Calculations on perovskite CaTiO3 with 1 Al for Ti and 1 F for O in 8 formula units (lowest arrangement found, stress-free, space group P1, pseudocubic axes a ≤ b ≤ c) with PBEsol on r2SCAN+rVV10 geometries (remark: not checked against measurements) yield a mean Born effective charge of F along a of -1.39 e, a mean Born effective charge of F along b of -1.39 e and a mean Born effective charge of F along c of -2.05 e. With PBE0-D3(BJ)/SMD//B3LYP-D4, we obtain for the aqueous reaction HOOCCOOH + In(OH)2(OGa(OH)2(H2O))(H2O) → Ga(OH)2(OC(O)(C(O)(OH)))(H2O) + In(OH)3(H2O) (1 M undissociated species in pure water, implicit solvent only) (remark: checked against only a few measurements) a Gibbs energy of reaction at 25 °C of 10.0 kJ/mol. With r2SCAN on r2SCAN+rVV10 geometries, we obtain for a vacuum-separated HfO2 (001) slab containing 3 cation planes and constructed from the non-centrosymmetric orthorhombic structure (space group Pca2_1) (polar axis: c, adsorbates: none) (remark: not checked against measurements; includes the effect of the field from its faces' net charge; it may have no barrier to the lower form; only metastable) an excess energy per surface area (mean of both faces, relative to the crystal) of 2.438 J/m² and an energy relative to the bulk monoclinic (P21/c) phase of 1390.4 meV per cation. With transition-state theory on RPBE//r2SCAN+rVV10, we obtain for the reaction OH* + CF3COOH → O2CCF3* + H2O (surface group's replacement) on hydroxylated rutile SnO2(110) with terminal OH at 4.7 nm⁻² and bridging OH at 4.7 nm⁻² (slab model with a 1.29 nm² lateral cell) (remark: not checked against measurements; sensitive to the slab's thickness) a log10 of the rate of crossing the barrier in s⁻¹ (from the gas at 1 Torr, per free site, 100 °C) of -16.4, a log10 of the rate of crossing the barrier in s⁻¹ (from the gas at 1 Torr, per free site, 200 °C) of -13.0, a log10 of the rate of crossing the barrier in s⁻¹ (from the gas at 1 Torr, per free site, 300 °C) of -10.8, a log10 of the rate of crossing the barrier in s⁻¹ (from the gas at 1 Torr, per free site, 400 °C) of -9.3 and a log10 of the rate constant of crossing the barrier in s⁻¹ (from the adsorbed state, 100 °C) of -5.0. Calculations on tetragonal (P42/nmc) HfO2 with Ge on 18.8% of the cation sites (stress-free, one quasi-random Hf26Ge6O64 cell) with DFT-LDA (remark: not checked against measurements; the tetragonal cell is distorted, and is tetragonal only on average) yield a mean optical permittivity of 5.04. Calculations on a single Rh adatom at a B-type step on Rh(111) with Al in every other edge site with transition-state theory on PBEsol (remark: the same calculation in r2SCAN+rVV10 missed its lab check on barriers; the adatom is metastable, as it's lower once it enters or rearranges the surface; the added element's arrangement is assumed) yield a rate per path of hopping on the terrace (25 °C) of 1.5e+09 s⁻¹, a rate per path of hopping on the terrace (100 °C) of 6.3e+09 s⁻¹, a rate per path of hopping on the terrace (250 °C) of 3.4e+10 s⁻¹ and a rate per path of hopping on the terrace (400 °C) of 8.6e+10 s⁻¹. With r2SCAN meta-GGA, we obtain for a Zn atom (bonded to 4 O; 3.79 Å from the defect) at interstitial H (charge +1; as a hydroxyl; nearest metals Zn at 2.6 Å, In at 2.6 Å, In at 2.8 Å, Zn at 2.8 Å and Ga at 3.0 Å) in amorphous mixed oxide of indium, gallium and zinc in the atomic proportions 1:1:2 (remark: not checked against measurements; a learned potential made the glass; without the cell's charged background, about 0.2 eV higher per unit of positive charge; with the core hole its sign may differ) an initial-state Zn 1s binding-energy shift (relative to its element's mean in the defect-free film) of -0.46 eV and an initial-state Zn 1s binding-energy shift (relative to the same atom without the defect) of -0.34 eV. With HSE06 hybrid DFT, we obtain for FeB-type TiSi (structure optimized with r2SCAN, axes chosen so that a > c > b) a ballistic conductance per area (across the (111) plane) of 0.220 ×10¹⁵ S/m². Calculations on TiO2:Al,Ta (rutile, 1 Al_Ti + 1 Ta_Ti in 8 f.u.) (lowest-energy configuration found, (101) film coherently strained to IrO2, space group P1) with r2SCAN+rVV10 (remark: not checked against measurements; for one orientation of the dopants) yield a strain energy relative to the stress-free cell of 8.7 meV per formula unit, a mean in-plane stress (positive if tensile) of -3.0 GPa, a strain imposed on the film's plane through the basal lattice constant (positive if tensile) of -2.33 % and a strain imposed on the film's plane through lattice constant c (positive if tensile) of 6.89 %. Calculations on a Zn atom (neighbours O at 1.83, 1.87, 1.96 and 2.31 Å; nearest metal Zn at 2.80 Å; 2.4 Å from the defect) at interstitial H (charge +1; as a hydroxyl; nearest metals Zn at 2.4 Å, Ga at 2.5 Å, In at 2.7 Å, Zn at 2.8 Å and Ga at 3.1 Å) in amorphous mixed oxide of indium, gallium and zinc in the atomic proportions 2:1:1 with HSE06 on r2SCAN geometries (remark: such values missed their lab check; a learned potential made the glass; the sign means little, as η is near 1) yield a quadrupole coupling C_Q of ⁶⁷Zn of 44.4 MHz and a field-gradient asymmetry η of 0.94. Calculations on one HCl molecule in amorphous Si46N32C26H28 (SiCN:H, [H] = 21 at.%) (at rest in the deepest energy well of a single cell, centered 2.33 Å from the closest atom of the undisturbed matrix, with a closest H–H contact of 1.31 Å) with r2SCAN+rVV10 (remark: the glass is a bond-switching model; for the intact gas, which may also react with the glass) yield a Bader charge of the molecule of -0.07 e, a bond length in the molecule of 1.329 Å, a largest displacement of an atom of the glass of 0.19 Å and a strain energy of the glass of 0.10 eV. With PBEsol ΔSCF on r2SCAN+rVV10 geometries, we obtain for a Cl atom (bonded to Al; one of 2 alike) of intact adsorbed AlCl3 on non-crystalline Al2O3 carrying 7.2 fluorine atoms per nm² of surface (adsorbed at an areal density of 0.90/nm²) (remark: its lab check passed, but had no case like this; one small patch, and a learned potential made the glass; the surface is metastable, as it has a lower form; a bond of the surface opens) a core-level Cl 2p3/2 binding energy (from the vacuum level of the adsorbate-free surface, calibrated to one measured line) of 205.14 eV.